Computed values

Crystal	Symmetry	System	Method	Remark	Result
α-Al2O3	-	complex formed by nitrogen replacing oxygen and gallium replacing aluminum, charge 0, spin 1/2, about C1 symmetry, nucleus: O with 4 Al at 1.87 to 2.02 Å, 2.66 Å from the atom with the most spin	HSE06	-	net p spin on the atom (in its PAW sphere) 0.035 electrons
O interstitial in an amorphous In-Ga mixed oxide (In:Ga = 1:5 by moles of metal)	-	where, in charge state 0, a peroxide bond joins an O lying 1.97 and 2.01 Å from two Ga atoms to an O lying 1.95 Å from Ga and 2.23 Å from In	HSE06	a learned potential made the glass; not checked against measurements, and a related check on crystals missed; a single hole may be bound too weakly; one site in one model	effective correlation energy U -1.21 eV
pristine Cu(111) slab	-	band of the antisymmetric N-C stretch of CH3 bonded to N (mixed with the rock of CH3 bonded to N; the higher in wavenumber of 2 such; one mode per cell) at the reacting site after the step SiMe3(NMe2) → SiMe3* + NMe2*, A_cell = 0.9 nm²	rev-vdW-DF2	the product may have lower forms	mean length of the stretching bonds 1.469 Å
ethylcyclopentadienyl (EtCp) adlayer on Rh(100)	-	lateral cell area: 1.82 nm²	RPBE//rev-vdW-DF2	not checked against measurements	mean formation energy per adsorbate (0.6 per nm², against CH4(g) and H2(g)) 6.68 eV; mean formation energy per adsorbate (1.1 per nm², against CH4(g) and H2(g)) 6.86 eV; mean formation energy per adsorbate (1.7 per nm², against CH4(g) and H2(g)) 6.95 eV; mean formation energy per adsorbate (2.2 per nm², against CH4(g) and H2(g)) 7.01 eV; mean formation energy per adsorbate (2.8 per nm², against CH4(g) and H2(g)) 7.14 eV
hydroxylated hexagonal La2O3(0001) (10.0 OH nm⁻²)	-	reaction O-H* + O-La(OH)2* → (O)2La(OH)* + H2O (condensation; following O-H* + LaCp3 → O-La(C5H5)2* + CpH and then O-La(C5H5)2* + H2O → O-La(C5H5)(OH)* + CpH and then O-La(C5H5)(OH)* + H2O → O-La(OH)2* + CpH; the grafted La is bonded to one O and two OH of the surface), lateral cell area of 1.20 nm²	ωB97M-V//r2SCAN+rVV10	not checked against measurements	reaction energy (to the separated products) 1.76 eV; reaction energy (to the separated products, at the best site found) 1.48 eV; reaction energy (to the adsorbed products, before desorption) 0.75 eV; desorption energy of the gaseous product 1.01 eV
the reaction Ir(hfac)(CO)2* → Ir(CF3C(O)CC(CF3)O)(CO)2* + H* on Ir(211) precovered with 1.1 hfac per nm²	-	1.82 nm² cell, hfac: hexafluoroacetylacetonate	harmonic transition-state theory on RPBE//rev-vdW-DF2	may be too fast, as any rise to the separated fragments isn't counted	log10 of the forward rate constant in s⁻¹ (200 °C) -1.5; log10 of the forward rate constant in s⁻¹ (300 °C) 1.0; log10 of the forward rate constant in s⁻¹ (400 °C) 2.8; log10 of the reaction probability per collision from the gas (300 °C, if the layer doesn't block it) -9.1
hydroxylated rutile SnO2(110), with 4.7 terminal OH and 4.7 bridging OH per nm²	-	surface Sn atom (bonded to 5 O, and to O of the adsorbate; 2.0 Å below the adsorbate-free surface's top heavy atom) beside the adsorbed product of the step OH* + CF3COOH → O2CCF3* + H2O, coverage 0.78 per nm²	r2SCAN on r2SCAN+rVV10 geometries	the product may have lower forms	Bader charge of Sn (ground state) 2.58 e; Bader charge of Sn (with the core hole, counting its charge) 2.90 e
one H2O molecule on free-standing monolayer h-BN with a triangular 16-atom hole (ten B and six N) whose 12 rim atoms are replaced by O	-	the relaxed defect's two sides differ, and one is called the upper, at the transition state for passing through	r2SCAN+rVV10	-	widening of the opening (mean in-plane move of the nearest atoms away from the guest) 0.00 Å; largest displacement of an atom of the sheet 0.04 Å; deformation energy of the sheet 0.01 eV; net spin moment 0.00 μB
SiH2(NMe2)2 adsorbed on Si(111), with one H on each top Si atom	-	coverage 0.87 per nm², intact	HSE06-D3//r2SCAN+rVV10	not checked against measurements	adsorption energy (negative if bound) -0.51 eV
amorphous In-Ga-Zn oxide (In:Ga:Zn = 1:2:1)	-	Ga atom (bonded to 4 O; 2.53 Å from the defect) at interstitial H (charge -1; as H on metal; nearest metals In at 1.7 Å, Ga at 2.5 Å, Ga at 3.1 Å, Ga at 3.1 Å and In at 3.2 Å)	r2SCAN	not checked against measurements; a learned potential made the glass; usually not the lowest form at this charge; without the cell's charged background, about 0.2 eV higher per unit of positive charge; with the core hole its sign may differ	initial-state Ga 1s binding-energy shift (relative to its element's mean in the defect-free film) -0.11 eV; initial-state Ga 1s binding-energy shift (relative to the same atom without the defect) -0.11 eV
aqueous [Ag(C3H3N2)2]⁻	-	linear, singlet, ligand bound by 2 ring N; ligand, in any protonation state: imidazole	B3LYP-D4/C-PCM with no outer waters	-	zero-point energy 314.5 kJ/mol; coordination number of Ag 2
neutral Ta–O bond hydrolysis in TaO(OH)2–OTaO(OH)2 (Ta2O5 cluster model) in water	-	model with 4 extra explicit waters, bond hydrolysis in pure water	ωB97M-V/C-PCM//B3LYP-D4	this method missed its lab check; the change with temperature is unreliable; the metal has fewer neighbors than in many solids, so may react far more easily than its film; the metal may hold too few waters; ωB97M-V's barriers on metals are below measured ones; forms with a further bridge, which can be much lower, were left out	log10 of the Eyring rate per bond in s⁻¹ (80 °C, in pure water) 0.3; log10 of the Eyring rate per bond in s⁻¹ (160 °C, in pure water) 2.5
NH2/NH-terminated β-Si3N4(0001) with 6.0 NH2 nm⁻² and 6.0 NH nm⁻²	-	C atom (in C5H13O2Si; bonded to 3 H and O; 2.1 Å above the adsorbate-free surface's top heavy atom) of the adsorbed product of the step N-H* + Si(nPr)(OMe)3 → N-Si(nPr)(OMe)2* + MeOH, adsorbed at an areal density of 0.67/nm²	r2SCAN ΔSCF on r2SCAN+rVV10 geometries	not checked against measurements; the product may have lower forms	core-level C 1s binding-energy shift (relative to C bonded to 3 H and O in gaseous Si(nPr)(OMe)3, a mean over 3 such atoms) -1.53 eV; initial-state part of the C 1s shift (relative to C bonded to 3 H and O in gaseous Si(nPr)(OMe)3, a mean over 3 such atoms) -0.47 eV; final-state (screening) part of the C 1s shift (relative to C bonded to 3 H and O in gaseous Si(nPr)(OMe)3, a mean over 3 such atoms) -1.06 eV
zincblende ZnS(110) surface with one H2S adsorbed per surface Zn atom and 1/3 of the molecules dissociated to SH + H	-	band of the less bonded S-H stretch of hydrogen-bonded SH2 bonded to Zn (one mode per cell), A_cell = 1.2 nm²	r2SCAN+rVV10	rough for a hydrogen-bonded group	anharmonic wavenumber (Morse estimate) 2283 cm-1
amorphous In-Zn-O with In:Zn = 1:5	-	Zn atom (bonded to 4 O; 3.71 Å from the defect) at interstitial H (charge -1; as H on metal; nearest metals Zn at 1.7 Å, Zn at 1.7 Å, Zn at 1.7 Å, Zn at 3.3 Å and Zn at 3.4 Å)	LAK on r2SCAN geometries	such values missed their lab check; a learned potential made the glass; usually not the lowest form at this charge	quadrupole coupling C_Q of ⁶⁷Zn -16.1 MHz
reaction Ti(CH3CH(CH3)O)4* → Ti(CH3CH(CH3)O)3(CH3C(CH3)O)* + H* on Si-terminated C54-TiSi2(111) precovered with 17.6 Ti per nm²	-	lateral cell area: 1.82 nm²	harmonic transition-state theory on r2SCAN+rVV10//rev-vdW-DF2	the same calculation in rev-vdW-DF2 missed its lab check on clean surfaces' barriers; may include the slab's own magnetism; an adsorbed state may be short-lived; the surface itself rearranges; only an estimate, as no saddle converged; may be too fast, as any rise to the separated fragments isn't counted	log10 of the forward rate constant in s⁻¹ (200 °C) 8.5; log10 of the forward rate constant in s⁻¹ (300 °C) 9.2; log10 of the forward rate constant in s⁻¹ (400 °C) 9.7
polar orthorhombic (Pca21) ZrO2 with Al on 12.5% of the cation sites and compensating vacancies on 3.12% of the O sites, with the dopants filling adjacent cation planes in turn, normal to the polar phase's c axis	-	stress-free, Zr28Al4O62 cell, uniform polarization reversal with oxygen crossing the cation planes, through Pbcm	r2SCAN	the same calculation in r2SCAN+rVV10 missed its lab check; the polar phase is strongly distorted; real films switch at far lower fields	intrinsic coercive field from the path's steepest slope (forward) 15.5 MV/cm; intrinsic coercive field from the path's steepest slope (backward) 15.5 MV/cm
GaAlAs2 (P-4m2) with a substitutional Be concentration of 3.4×10²⁰/cm³ (3.12% of Ga lattice sites)	-	long-range-ordered alloy, periodic impurities in the neutral charge state, lattice vectors from r2SCAN before doping, defect point group -42m	r2SCAN	not checked against measurements	mean nearest-neighbor distance of Be 2.305 Å; displacement of Be from the lattice site 0.00 Å; mean nearest-neighbor distance of the replaced atom in the undoped host 2.460 Å
fluorinated monoclinic HfO2(-111), with 18.3 F per nm²	-	band of the Hf-F stretch of F bonded to two Hf (mixed with the skeletal bend at Hf bonded to four F and three O; skeletal bend at Hf bonded to three F and four O; the lower in wavenumber of 2 such; 3 modes per cell), A_cell = 1.3 nm²	PBEsol	not checked against measurements; less sure, as it couples to atoms that were held	infrared intensity (per cell, field normal to the surface) 8.5 km/mol
clean MgO(100)	-	C atom (bonded to 3 H and Si; one of 2 alike) of intact adsorbed SiMe2(NMe2)2, adsorbed at an areal density of 0.71/nm²	r2SCAN ΔSCF on r2SCAN+rVV10 geometries	its lab check passed, but had no case like this	core-level C 1s binding energy (from the vacuum level of the adsorbate-free surface, calibrated to one measured line) 289.49 eV
ordered Hf0.5Zr0.5O2	No. 4	platinum replacing hafnium, ordered structure, atoms exchanged with the bulk elements	rev-vdW-DF2 with HSE06 band edges	not checked against measurements	formation energy with Fermi level in mid gap 10.28 eV; most stable charge with Fermi level in mid gap -1 e
gas-phase dissociative ionization e⁻ + LaH(iPr)2 → La(iPr)2⁺ + H + 2 e⁻	-	-	CCSD(T)//ωB97X-D3(BJ)	not checked against measurements	thermochemical threshold energy at 0 K 7.33 eV
ordered Mg0.5Zn0.5O	No. 26	chromium replacing magnesium, alloy with an ordered atomic arrangement	HSE06	less sure for a partly filled d or f shell; the host's gap may be too narrow; this method missed its lab check	transition level above valence band (+2/+1) 1.85 eV; transition level below conduction band (+2/+1) 2.01 eV; transition level above valence band (+1/0) 3.26 eV; transition level below conduction band (+1/0) 0.61 eV
amorphous In-Ga-Zn-O (In:Ga:Zn = 1:4:1)	-	O atom (bonded to 1 In, 1 Ga and 1 Zn; 3.39 Å from the defect) at interstitial H (charge -1; as a hydroxyl; nearest metals Ga at 2.4 Å, Ga at 2.4 Å, Ga at 2.5 Å, In at 2.6 Å and Ga at 2.8 Å)	r2SCAN	such values missed their lab check; a learned potential made the glass; metals trap two of the electrons, and in HSE06 such forms are almost never as stable as charge +1; includes a lasting rearrangement of the glass	quadrupole coupling C_Q of ¹⁷O -4.68 MHz; field-gradient asymmetry η 0.60